1. ZrNb2MoS8 (Imm2), neutral S vacancy (site 4 of 4), 24-atom cell: optB88-vdW density of states within about 0.4 eV of the Fermi level 0.601 states/eV per atom
2. A15 Cr₃Ge, Co-for-Ge substitution (CoGe), site fraction 1/8: DFT-r2SCAN substitution energy 1.13 eV
3. (100)-oriented intermetallic V₂RhGa surface (I4/mmm), 10.3 Å thick layer: DFT-r2SCAN surface energy 2.38 J/m2
4. intermetallic RhCu₃Ga₃ (P6₃/m): DFT-PBEsol (remark: without LO-TO splitting) highest zone-center phonon 257 cm-1